Simulation summary

P substituting for Si on the film side of the interface between Si and amorphous Y₀.₃₃Si₀.₆₇ (sample 4, site 3, coordinated by 3 Y and 3 Si) was studied in r²SCAN (our DFT code, on VASP's structure), where its segregation energy from the bulk equals -1.13 eV and its shift of the electron barrier equals 0.073 eV. H migration in the +1 charge state along O-Si⁴⁺-O in a-SiO₂ (model A, around site 40, Si-O-Si angles 128° and 128°) was studied in HSE06 (VASP, on relaxed structures, cutoff ev: 700, fock grid: Normal), where its formation energy relative to the atom in crystalline Si and a host with the same charge equals -5.30 eV. Within r²SCAN, the Ru(101̄5) GB with C_i at site 2 is found to have a segregation energy per defect of -1.36 eV, a boundary energy of 1.23 J/m², an excess volume of 0.299 Å and a specific resistance of 0.718 fΩ m². Within r²SCAN (CP2K, on a learned potential's structure, mesh ang: 28, transmission mesh ang: 130), the Ir Σ5(310) grain boundary with B at interstitial site 1 is found to have a specific resistance of 0.759 fΩ m². the Mo Σ5(310) GB with two C interstitials (sites 1 and 2) in a 2× supercell was studied in r²SCAN, where its segregation energy per defect equals -2.04 eV, its boundary energy equals -0.24 J/m² and its excess volume equals 0.596 Å. O/Os/Ir/Os(0001) at +4% strain was studied in PET-MAD (a learned potential), where its O adsorption energy at 1/4 ML equals -4.22 eV, its O adsorption energy from 1/4 to 1/2 ML equals -3.42 eV, its O adsorption energy from 1/2 to 1 ML equals -2.81 eV and its upright O vibration at 1/4 ML equals 479 cm⁻¹. Within HSE06 (VASP, on a learned potential's structure, mesh: 2), Si migration along O-Si⁴⁺-O at the Si(110)/SiO₂ interface under -0.1% strain (model A, around site 8, Si-O-Si angles 129° and 153°) is found to have a formation energy relative to the atom in crystalline Si of 3.78 eV. Within r²SCAN (VASP, relaxed), Si-site Al at the junction of amorphous Ti₀.₅₀Si₀.₅₀ with Si (wide sample no. 9, plane 1, site no. 5, local environment: 2 Ti, 3 Si) is found to have a segregation energy from the bulk of -1.27 eV, a shift of the electron barrier of 0.03 eV and a volume added by the dopant of 5.82 Å³. Within HSE06 + SOC, In substituting for Si on the film side of the interface between Si and amorphous Co₀.₅₀Si₀.₅₀ (sample 1, site 1, coordinated by 4 Co and 2 Si) is found to have a segregation energy from the bulk of -1.69 eV and a shift of the electron barrier of -0.07 eV. Within r²SCAN (VASP, on a learned potential's structure, mesh: 2), Ge migration along Si²⁺-O-Si³⁺ at the Si(110)/SiO₂ interface (model D, across site 12, Si-O-Si angle 134°) is found to have a migration barrier of 0.66 eV. the In-doped a-Ti₀.₃₃Si₀.₆₇/Si contact (sample 2, dopant on Si site 4 in plane 3, with 4 Si neighbors) was studied in HSE06 (our DFT code, unrelaxed, k points: 2, spin orbit: False), where its segregation energy from the bulk equals -1.11 eV and its shift of the electron barrier equals 0.610 eV. Sb hopping along O-Si⁴⁺-O in amorphous SiO2, model C (around 60: Si-O-Si 131° and 129°) was studied in HSE06, where its formation energy relative to the atom in crystalline Si equals 3.60 eV, its energy change in the hop equals 0.470 eV and its migration barrier equals 1.87 eV. P substituting for Ge on the film side of the interface between Ge and amorphous Ti₀.₅₀Ge₀.₅₀ (sample 1, site 3, coordinated by 5 Ti and 2 Ge) was studied in r²SCAN (VASP, unrelaxed), where its segregation energy from the bulk equals -1.02 eV and its shift of the electron barrier equals -0.053 eV. Within r²SCAN (our DFT code, on a learned potential's structure, mesh ang: 45), Ir Σ27(115) GB (form 2) + H_Ir (tight site) is found to have a segregation energy per defect of -0.65 eV and a boundary energy of 1.30 J/m². Within r²SCAN (VASP, four layers), oxygen on a monolayer of Pd on Rh on Ir(111) at +1% strain is found to have a O adsorption energy at 1/4 ML of -1.19 eV and a upright O vibration at 1/4 ML of 456 cm⁻¹. a (10-14) grain boundary in Ru, second form was studied in r²SCAN (VASP, on a learned potential's structure, cutoff ev: 450, mesh ang: 32, semicore: True), where its boundary energy equals 1.922 J/m².